Calculated properties

- IM2 (aqueous Si–N cleavage by HF$_2$⁻, Si(CH$_3$)(NH$_2$)$_2$-NHSiH$_3$ cluster model of SiCN), 3 further explicit waters, etchant at 1 mol/L, associative path; at this point: adduct: ωB97M-V/SMD//B3LYP-D4 Wiberg bond order between the central Si and the leaving N 0.55, net atomic charge of the silicon centre from intrinsic atomic orbitals 1.71 e, IAO charge on the leaving N -0.99 e, Si-F Wiberg bond order (new bond) 0.46
- nitrogen vacancy near the Al$_2$O$_3$/GaN(0001) interface, 0.9 Å into the GaN from interface 2, the N face, (000-1), of GaN against Al2O3, at a site bonded to 1 Al + 3 Ga, Fermi level at the VBM of GaN, against N2 molecules: HSE06 (remark: one site in one model; not checked against measurements) ΔH$_f$ (q = +2) -0.61 eV, ΔH$_f$ (q = +1) 0.13 eV, ΔH$_f$ (q = 0) 3.56 eV, ΔH$_f$ (q = -1) 7.42 eV
- Mo at the Σ5 (210)[001] symmetric tilt grain boundary of Rh (fcc), taking the place of rhodium atoms, 1.24 solute atoms per square nanometre: r2SCAN minimum Mo–Rh separation 2.33 angstrom, net Bader charge of the Mo solute atom 1.07 e, additional expansion perpendicular to the boundary plane vs. the clean boundary 0.00 angstrom
- gas-phase DEA reaction SiFCl$_2$Br + e⁻ → SiFClBr + Cl⁻: PBE0-D3(BJ)//ωB97X-D3(BJ) (remark: not checked against measurements) E$_{th}$ (thermochemical, 0 K) 1.10 eV
- β-phase Si$_3$N$_4$ (0001) surface functionalized with NH$_2$ at 6.0 groups/nm² and NH at 6.0 groups/nm², etch step (*N)2(*NH)Si(OH) + HF(g) → (*N)(*NH)SiF(OH) + *NH (HF breaking the Si-N back bond (to *N)), cell area 1.50 nm²: r2SCAN+rVV10 calculated initial thin-slab band gap including surface states 3.91 eV, calculated HOMO–LUMO gap of the thin slab with the reaction products adsorbed, including surface states 3.79 eV
- the gas-phase dissociation CF3CF=CHF → CF3CCHF + F, parent molecule: (Z)-1,2,3,3,3-pentafluoropropene: ωB97M-V//ωB97X-D3(BJ) (remark: not checked against measurements) D_0 5.27 eV
- SiIN(C(CH3)(NCH3))(CH3) adsorbed on Si-terminated MnP-type RhSi(011) (axes b < a < c): rev-vdW-DF2 shortest N-Si distance (adsorbate N, surface Si) 1.87 angstrom, shortest Si-Rh distance (adsorbate Si, surface Rh) 2.29 angstrom, d$_{max}$(C-N) within the adsorbate 1.47 angstrom, d(C–C) in the adsorbate 1.50 angstrom, N–Si bond distance in the adsorbate 1.83 angstrom, Si–I bond distance in the adsorbate 2.59 angstrom
- gaseous Ru(CO)3(PF3), name: tricarbonyl(trifluorophosphine)ruthenium: ωB97M-V//ωB97X-D3(BJ) (remark: not checked against measurements) first vertical ionization energy 8.29 eV, ionization energy (adiabatic) 7.25 eV, vertical electron affinity (VEA) 1.51 eV, EA_adiab 1.99 eV, vertical electron detachment energy of the anion 2.61 eV